Computed values

- bare Rh(111), surface Rh atom (bonded to 9 Rh, and to C of the adsorbate; 0.1 Å above the adsorbate-free surface's top heavy atom; one of 2 alike) beside intact adsorbed Pt(MeCp)Me3, coverage 1.01 per nm²: r2SCAN on r2SCAN+rVV10 geometries (remark: partly dissociated, with a bond stretched by over 18%) Bader charge of Rh (ground state) 0.04 e, Bader charge of Rh (with the core hole, counting its charge) -0.09 e